DFT results

Within HSE06, a (100) film of SrPt2ZnGe (about 9 Å thick (on the ordered crystal's own axes), with Pd for the outermost Pt) is found to have a calculated energy gap of 0.00 eV.
Ga$_5$P$_4$Sb (I$\bar{4}$) was studied in HSE12s+SOC, where its calculated energy gap equals 1.89 eV.